Simulation summary

SrWF6 [No. 12] | PBEsol (remark: doubtful) | unit-cell edge length a 6.830 Å
Ti7Fe4Co2 [No. 12], at 12 GPa | PBEsol | unit-cell edge length a 8.369 Å | b-axis length 4.743 Å | lattice constant c 8.529 Å | ρ_calc 7.035 g/cm3 | mean nearest-neighbour (NN) spacing 2.401 Å | shortest Fe–neighbor distance in the first coordination shell 2.317 Å
Hf2MoSiC4 [No. 156], P3m1 order with 40% unlike pairs | r2SCAN | unit-cell edge length a 3.344 Å | lattice constant c 11.27 Å | ρ_calc 8.049 g/cm3 | mean nearest-neighbour (NN) spacing 2.003 Å
Cr5W2 [No. 139] | r2SCAN | unit-cell edge length a 2.933 Å | lattice constant c 20.69 Å | ρ_calc 11.71 g/cm3 | mean nearest-neighbour (NN) spacing 2.516 Å